DFT results

VIr3 (Pm-3m, cubic), As on the Ir site, 4.17% As by DFT-PBEsol -> N(E) within ~0.4 eV of EF 0.752 states/eV per atom
Ti8CoNi3 (C2/m, monoclinic) by DFT-r2SCAN (remark: doubtful: a missing or small moment may come from starting with too little spin, or none) -> N(E) within ~0.4 eV of EF 0.838 states/eV per atom, ΔH_mix relative to Ti2Co (I4/mmm) and Ti2Ni (I4/mmm) 16.32 meV per atom
Ru3Rh (P63/mmc, hexagonal), Mn on the Ru site, 1 in 18 by DFT-HSE06 -> N(E) within ~0.4 eV of EF 0.654 states/eV per atom, spin polarization near the Fermi level 3.22 %, total spin magnetic moment of the cell 2.569 μB, maximum atom-resolved spin moment 4.060 μB
HfCo2Ni2Ga3 (P-4m2) by DFT-PBEsol -> N(E) within ~0.4 eV of EF 0.708 states/eV per atom
Pt5InGe (P4/mmm, tetragonal) by optB88-vdW -> N(E) within ~0.4 eV of EF 0.469 states/eV per atom
HfTa2TiO8 (Cm, monoclinic), N on the O site (site 4 of 8), 1 in 24 by optB88-vdW -> N(E) within ~0.4 eV of EF 0.216 states/eV per atom
ZrOsAs (P31m, trigonal), P on the As site (next to 6 Os and 3 Zr), 1 in 9 by DFT-HSE06 (remark: doubtful: the cell's symmetry or starting geometry may have kept it from a lower structure) -> N(E) within ~0.4 eV of EF 0.392 states/eV per atom
Sr2Au4Zn3Ga (C222, orthorhombic) by DFT-r2SCAN -> N(E) within ~0.4 eV of EF 0.396 states/eV per atom
Mn2CoGa (F-43m, cubic) by BEEF-vdW -> N(E) within ~0.4 eV of EF 0.907 states/eV per atom, spin polarization near the Fermi level -35.50 %, maximum atom-resolved spin moment 3.336 μB
SnSi5C2Ge4 (P1, triclinic) by DFT-PBEsol -> N(E) within ~0.4 eV of EF 0.224 states/eV per atom
Au2GeSb (R-3m, rhombohedral), neutral vacant Sb site, 28-atom cell by HISS (remark: doubtful: the cell's symmetry or starting geometry may have kept it from a lower structure) -> N(E) within ~0.4 eV of EF 0.417 states/eV per atom
La2Au4Ga3Al (C222, orthorhombic), Pd on the Au site (site 2 of 3), 1 in 12 by TM -> N(E) within ~0.4 eV of EF 0.515 states/eV per atom